KGdHfO4 [Cmcm]
functional: r2SCAN meta-GGA
formation energy from the elements: -3.36 eV per atom

Sr2CoRuO6 [P4/mbm]
functional: GGA-PBEsol
formation energy from the elements: -1.88 eV per atom

Y3Ni2RhSb3 [P3m1]
functional: r2SCAN meta-GGA
formation energy from the elements: -1.01 eV per atom

CaLa2ZrO6 [Ibca]
functional: r2SCAN meta-GGA
formation energy from the elements: -3.58 eV per atom

Ba10La2Cu3O6N6 [Immm]
functional: r2SCAN meta-GGA
formation energy from the elements: -1.63 eV per atom

TlScO3 [Ibca]
functional: r2SCAN meta-GGA
formation energy from the elements: -2.27 eV per atom

TlSbSi2Se6 [P-1]
functional: r2SCAN+rVV10
formation energy from the elements: -0.44 eV per atom

NaLa2CoZnB [P4/nmm]
functional: r2SCAN+rVV10
formation energy from the elements: -0.26 eV per atom

NaThIr3Si3 [P4/nmm]
functional: r2SCAN+rVV10
formation energy from the elements: -0.91 eV per atom

Cu2Ti3O7 [P-1]
functional: r2SCAN meta-GGA
formation energy from the elements: -2.58 eV per atom

Mg2Be3Te5 [P21]
functional: r2SCAN+rVV10
formation energy from the elements: -0.65 eV per atom

LaCo12B6 [R-3m]
functional: r2SCAN meta-GGA
formation energy from the elements: -0.24 eV per atom

K7NaSn8O12 [R3]
functional: HSE06 hybrid DFT
formation energy from the elements: -1.42 eV per atom

Tm6MgS8 [Fm-3m]
functional: r2SCAN meta-GGA
formation energy from the elements: -2.25 eV per atom

Y15Ge32 [P321]
functional: r2SCAN meta-GGA
formation energy from the elements: -0.61 eV per atom

MgIn2SiO4 [Cm]
functional: r2SCAN meta-GGA
formation energy from the elements: -2.13 eV per atom

AgScSCl2 [P21/m]
functional: r2SCAN meta-GGA
formation energy from the elements: -1.66 eV per atom

Cr8Se13 [P3]
functional: r2SCAN meta-GGA
formation energy from the elements: -0.77 eV per atom

BaCuGeO [P4/nmm]
functional: r2SCAN+rVV10
formation energy from the elements: -1.39 eV per atom

MoHg7P13 [P-3]
functional: r2SCAN+rVV10
formation energy from the elements: 0.11 eV per atom

Mg8Hg7TcTe16 [R3m]
functional: r2SCAN+rVV10
formation energy from the elements: -0.52 eV per atom

WMoO6 [P-1]
functional: r2SCAN meta-GGA
formation energy from the elements: -2.18 eV per atom

Ru4Al2Si [Pnma]
functional: r2SCAN meta-GGA
formation energy from the elements: -0.56 eV per atom

NbMoFeCoSi2 [Pmn21]
functional: r2SCAN meta-GGA
formation energy from the elements: -0.47 eV per atom